{"formula": "Ti2VSi2", "sg": "P4/mbm", "case": "uniaxial [110] strain of +1%", "xc": "DFT-PBEsol", "electronic DOS in a window of about ±0.2 eV centered on the Fermi energy [states/eV per atom]": 0.544, "ΔE vs. the undeformed cell [meV atom⁻¹]": 1.194, "tension-positive uniaxial stress [GPa]": 2.673}
{"formula": "HfAg", "sg": "P2_1/m", "case": "keeping the HfPd lattice", "xc": "HSE12s", "electronic DOS in a window of about ±0.2 eV centered on the Fermi energy [states/eV per atom]": 0.719, "Fermi-surface average of v_F [10⁵ m/s]": 3.321}
{"formula": "MgDyAlPb2", "sg": "P3m1", "xc": "DFT-PBEsol", "electronic DOS in a window of about ±0.2 eV centered on the Fermi energy [states/eV per atom]": 1.597, "spin polarisation near the Fermi level [%]": -87.92, "highest spin magnetic moment among all atomic sites [Bohr magnetons]": 4.600}
{"formula": "BaPdN", "sg": "P42/mmc", "xc": "DFT-PBEsol", "electronic DOS in a window of about ±0.2 eV centered on the Fermi energy [states/eV per atom]": 0.398, "Hill shear modulus [GPa]": 37.48, "Young's modulus (Voigt–Reuss–Hill average) [GPa]": 98.70, "C11 [GPa]": 208.1, "C12 [GPa]": 55.84, "C13 [GPa]": 50.72}
{"formula": "YLaAl4", "sg": "F-43m", "case": "keeping the YScAl4 lattice", "xc": "DFT-PBEsol", "electronic DOS in a window of about ±0.2 eV centered on the Fermi energy [states/eV per atom]": 0.649}
{"formula": "In2SbTe", "sg": "P4/mmm", "xc": "DFT-r2SCAN", "electronic DOS in a window of about ±0.2 eV centered on the Fermi energy [states/eV per atom]": 0.311, "Fermi-surface average of v_F [10⁵ m/s]": 10.26, "free-carrier plasma energy averaged over all directions [eV]": 5.861, "in-plane Drude plasma frequency [eV]": 5.885, "free-carrier plasma energy in the c direction [eV]": 5.813, "(ρλ)_avg over directions [10⁻¹⁶ Ω m²]": 16.84}
{"formula": "ZrTiFeAl3", "sg": "R3m", "xc": "rMS-RPBEl", "electronic DOS in a window of about ±0.2 eV centered on the Fermi energy [states/eV per atom]": 0.791, "spin polarisation near the Fermi level [%]": 17.38, "highest spin magnetic moment among all atomic sites [Bohr magnetons]": 2.124}
{"formula": "IrAgCuAl", "sg": "F-43m", "case": "on the lattice of IrPdCuAl", "xc": "HISS", "electronic DOS in a window of about ±0.2 eV centered on the Fermi energy [states/eV per atom]": 0.260, "Fermi-surface average of v_F [10⁵ m/s]": 9.864}